We ran MACE-MPA-0 (machine-learned potential) on Ba4PBiO [I4mm] and found that its elastic stiffness coefficient c44 is 12.36 GPa, its Poisson's ratio from the Hill-averaged bulk and shear moduli is 0.295, its longitudinal wave velocity of the polycrystalline aggregate is 3.201 km/s, its transverse acoustic velocity v_T in polycrystalline form is 1.726 km/s and its Debye temperature derived from elastic moduli is 174.4 K.

When Ni5Pt2 [I4/mmm] is calculated with MEAM (force field), the elastic stiffness coefficient c44 is 105.3 GPa, the Poisson's ratio from the Hill-averaged bulk and shear moduli is 0.346, the longitudinal wave velocity of the polycrystalline aggregate is 4.778 km/s, the transverse acoustic velocity v_T in polycrystalline form is 2.320 km/s and the Debye temperature derived from elastic moduli is 336.2 K.

When Co2CsP2 [I4/mmm] is calculated with MACE-MPA-0 (machine-learned potential), the elastic stiffness coefficient c44 is 33.02 GPa, the Poisson's ratio from the Hill-averaged bulk and shear moduli is 0.266, the longitudinal wave velocity of the polycrystalline aggregate is 4.409 km/s, the transverse acoustic velocity v_T in polycrystalline form is 2.488 km/s and the Debye temperature derived from elastic moduli is 303.2 K.

We ran EAM (force field) on Ni6PdPt2 [P42/mnm] and found that its elastic stiffness coefficient c44 is 89.51 GPa, its Poisson's ratio from the Hill-averaged bulk and shear moduli is 0.357, its longitudinal wave velocity of the polycrystalline aggregate is 4.631 km/s, its transverse acoustic velocity v_T in polycrystalline form is 2.184 km/s and its Debye temperature derived from elastic moduli is 320.0 K.

When Mo3NbN4 [P3m1] is calculated with PET-MAD-S 1.6 (machine-learned potential), the elastic stiffness coefficient c44 is 186.2 GPa and the Poisson's ratio from the Hill-averaged bulk and shear moduli is 0.240.

When MoW8 [I4/mmm] is calculated with PET-OMat-S (machine-learned potential), the elastic stiffness coefficient c44 is 133.7 GPa, the Poisson's ratio from the Hill-averaged bulk and shear moduli is 0.291, the longitudinal wave velocity of the polycrystalline aggregate is 5.146 km/s, the transverse acoustic velocity v_T in polycrystalline form is 2.793 km/s and the Debye temperature derived from elastic moduli is 367.2 K.

When Hf4ON4 [I4/m] is calculated with MACE-MPA-0 (machine-learned potential), the elastic stiffness coefficient c44 is 117.4 GPa, the highest Gamma-point phonon wavenumber of the calculated cell is 480.1 1/cm, the ΔH_mix relative to Hf4O5 (I4/m) and Hf4N5 (I4/m) is -81.20 meV atom⁻¹, the Poisson's ratio from the Hill-averaged bulk and shear moduli is 0.269, the longitudinal wave velocity of the polycrystalline aggregate is 5.468 km/s and the transverse acoustic velocity v_T in polycrystalline form is 3.073 km/s.

When Bi2PdRuHf2 [I-42d] is calculated with PBEsol, the elastic stiffness coefficient c44 is 50.01 GPa, the Poisson's ratio from the Hill-averaged bulk and shear moduli is 0.331, the longitudinal wave velocity of the polycrystalline aggregate is 3.973 km/s, the transverse acoustic velocity v_T in polycrystalline form is 1.995 km/s and the Debye temperature derived from elastic moduli is 239.2 K.

When Mg2Y3In [P4/mmm] is calculated with PET-OMAD-S (machine-learned potential), the elastic stiffness coefficient c44 is 42.75 GPa, the Poisson's ratio from the Hill-averaged bulk and shear moduli is 0.307, the longitudinal wave velocity of the polycrystalline aggregate is 4.018 km/s, the transverse acoustic velocity v_T in polycrystalline form is 2.122 km/s and the Debye temperature derived from elastic moduli is 238.0 K.

When ordered MgS0.5Te0.5 [P3m1] is calculated with PET-MAD-S 1.6 (machine-learned potential), the elastic stiffness coefficient c44 is 15.97 GPa, the Poisson's ratio from the Hill-averaged bulk and shear moduli is 0.320, the longitudinal wave velocity of the polycrystalline aggregate is 4.697 km/s, the transverse acoustic velocity v_T in polycrystalline form is 2.416 km/s and the Debye temperature derived from elastic moduli is 266.1 K.

When La2MgN2 [I4/mmm] is calculated with PET-OMat-S (machine-learned potential), the elastic stiffness coefficient c44 is 56.48 GPa, the Poisson's ratio from the Hill-averaged bulk and shear moduli is 0.250, the longitudinal wave velocity of the polycrystalline aggregate is 5.123 km/s, the transverse acoustic velocity v_T in polycrystalline form is 2.958 km/s and the Debye temperature derived from elastic moduli is 362.6 K.

When RhSrO6I [P312] is calculated with MACE-MPA-0 (machine-learned potential), the elastic stiffness coefficient c44 is 28.25 GPa, the Poisson's ratio from the Hill-averaged bulk and shear moduli is 0.301, the longitudinal wave velocity of the polycrystalline aggregate is 4.952 km/s, the transverse acoustic velocity v_T in polycrystalline form is 2.643 km/s and the Debye temperature derived from elastic moduli is 358.2 K.

We ran PET-OMAD-S (machine-learned potential) on Ti2Al3 [I4/mmm] and found that its elastic stiffness coefficient c44 is 29.50 GPa and its Poisson's ratio from the Hill-averaged bulk and shear moduli is 0.322.

We ran PET-OMat-S+D3(BJ) (machine-learned potential) on Cs3Ag3As2 [R-3m] and found that its elastic stiffness coefficient c44 is 4.03 GPa, its highest Gamma-point phonon wavenumber of the calculated cell is 227.8 1/cm, its Poisson's ratio from the Hill-averaged bulk and shear moduli is 0.384, its longitudinal wave velocity of the polycrystalline aggregate is 2.138 km/s, its transverse acoustic velocity v_T in polycrystalline form is 0.927 km/s and its Debye temperature derived from elastic moduli is 97.57 K.

When AgPdY2 [P4/mmm] is calculated with PET-MAD-S 1.6 (machine-learned potential), the elastic stiffness coefficient c44 is 27.67 GPa, the Poisson's ratio from the Hill-averaged bulk and shear moduli is 0.327, the longitudinal wave velocity of the polycrystalline aggregate is 3.881 km/s, the transverse acoustic velocity v_T in polycrystalline form is 1.969 km/s and the Debye temperature derived from elastic moduli is 232.2 K.

When Fe7Ir [I4/mmm] is calculated with MACE-MPA-0 (machine-learned potential), the elastic stiffness coefficient c44 is 123.7 GPa, the Poisson's ratio from the Hill-averaged bulk and shear moduli is 0.309, the longitudinal wave velocity of the polycrystalline aggregate is 5.654 km/s, the transverse acoustic velocity v_T in polycrystalline form is 2.975 km/s and the Debye temperature derived from elastic moduli is 428.1 K.

We ran GFN1-xTB (tight binding) on ordered Sn0.25Ge0.25Si0.5C [I-4] and found that its elastic stiffness coefficient c44 is 144.4 GPa, its ΔH_mix relative to SnGe5Si2 (I-4) and SnC5Si2 (I-4) is -50.96 meV atom⁻¹, its Poisson's ratio from the Hill-averaged bulk and shear moduli is 0.246, its empirical Vickers hardness estimate is 16.86 GPa, its longitudinal wave velocity of the polycrystalline aggregate is 8.027 km/s and its transverse acoustic velocity v_T in polycrystalline form is 4.659 km/s.

When TiYF6 [Fm-3m] is calculated with PBEsol, the elastic stiffness coefficient c44 is 11.91 GPa, the highest spin magnetic moment among all atomic sites is 0.750 μ_B and the Poisson's ratio from the Hill-averaged bulk and shear moduli is 0.331.

When LiBaBiI6 [P312] is calculated with SevenNet-l3i5 (machine-learned potential), the elastic stiffness coefficient c44 is 6.31 GPa, the highest Gamma-point phonon wavenumber of the calculated cell is 161.0 1/cm, the Poisson's ratio from the Hill-averaged bulk and shear moduli is 0.331, the longitudinal wave velocity of the polycrystalline aggregate is 2.071 km/s, the transverse acoustic velocity v_T in polycrystalline form is 1.040 km/s and the Debye temperature derived from elastic moduli is 97.35 K.

When CuAg4Mg5 [P4/mmm] is calculated with PET-OMat-S (machine-learned potential), the elastic stiffness coefficient c44 is 49.60 GPa, the Poisson's ratio from the Hill-averaged bulk and shear moduli is 0.300, the longitudinal wave velocity of the polycrystalline aggregate is 4.220 km/s, the transverse acoustic velocity v_T in polycrystalline form is 2.256 km/s and the Debye temperature derived from elastic moduli is 286.6 K.

When Al4Pt2Ti [R-3m] is calculated with PET-OMat-S (machine-learned potential), the elastic stiffness coefficient c44 is 57.80 GPa, the Poisson's ratio from the Hill-averaged bulk and shear moduli is 0.311, the longitudinal wave velocity of the polycrystalline aggregate is 5.229 km/s, the transverse acoustic velocity v_T in polycrystalline form is 2.739 km/s and the Debye temperature derived from elastic moduli is 362.0 K.

When ordered Cd0.25Zn0.75Se0.75Te0.25 [P3m1] is calculated with PET-OMat-S (machine-learned potential), the elastic stiffness coefficient c44 is 16.38 GPa, the Poisson's ratio from the Hill-averaged bulk and shear moduli is 0.318, the longitudinal wave velocity of the polycrystalline aggregate is 3.700 km/s, the transverse acoustic velocity v_T in polycrystalline form is 1.910 km/s and the Debye temperature derived from elastic moduli is 213.4 K.

We ran MACE-MPA-0 (machine-learned potential) on ordered Cd0.2Zn0.8O [I-4] and found that its elastic stiffness coefficient c44 is 54.98 GPa, its Poisson's ratio from the Hill-averaged bulk and shear moduli is 0.367, its longitudinal wave velocity of the polycrystalline aggregate is 5.360 km/s, its transverse acoustic velocity v_T in polycrystalline form is 2.459 km/s and its Debye temperature derived from elastic moduli is 349.0 K.

We ran PET-OMat-S (machine-learned potential) on Ag8Ge [I4/mmm] and found that its elastic stiffness coefficient c44 is 31.19 GPa, its Poisson's ratio from the Hill-averaged bulk and shear moduli is 0.402, its longitudinal wave velocity of the polycrystalline aggregate is 3.342 km/s, its transverse acoustic velocity v_T in polycrystalline form is 1.353 km/s and its Debye temperature derived from elastic moduli is 174.5 K.